compound; case; functional; remark; result
borophosphosilicate glass with three B and two P to 14 Si (modelled as Si28B6P4O75); reaction P-O + NH3 → P-NH2 + H-O of one molecule with one P-O bond, at one 1.58 Å bond picked as typical, with the attacked P bonded to 4 O, and the leaving O to 1 B and 1 P at an angle of 140° to the bond; r²SCAN+rVV10; "the glass is a bond-switching model; other bonds change too"; "zero-point correction to the energy of the molecule beside the bond before it reacts (relative to the free gas and the empty glass) 0.19 eV; zero-point correction to the reaction energy (from the free gas and the empty glass) 0.10 eV"
interstitial hydrogen close to the interface between Al2O3 and GaN(0001); depth 3.7 Å in amorphous Al2O3 from interface 1 (Ga-polar (0001) GaN/a-Al2O3), q = +1: bonded to 1 O, q = -1: bonded to 2 Al; HSE; one site in one model; "net spin moment (charge state -1) 0.00 μB; length of the H atom's shortest bond, to Al (charge state -1) 1.609 Å; intrinsic atomic orbital (IAO) charge of the H atom (charge state -1) -0.28 e"
free pair of neutral antimony and gold atoms; lowest state found, E(AB) − E(A) − E(B); scalar-relativistic CCSD(T); not checked against measurements; "interaction energy (1.5 Å apart) 35.86 eV; interaction energy (1.6 Å apart) 22.05 eV; interaction energy (1.8 Å apart) 7.228 eV; interaction energy (2 Å apart) 1.036 eV; interaction energy (2.2 Å apart) -1.378 eV; interaction energy (2.4 Å apart) -2.123 eV"
amorphous In-Ga-Zn-O (In:Ga:Zn = 1:3:2); "Ga atom (bonded to 4 O; 3.63 Å from the defect) at an O vacancy holding two H (charge 0; as two H on metals; the missing O was bonded to 1 Ga and 3 Zn; nearest metals Ga at 1.8 Å, Zn at 2.0 Å, Zn at 2.2 Å, Zn at 2.2 Å and Ga at 3.0 Å)"; LAK on r²SCAN geometries; "such values missed their lab check; a learned potential made the glass"; quadrupole coupling C_Q of ⁷¹Ga -18.8 MHz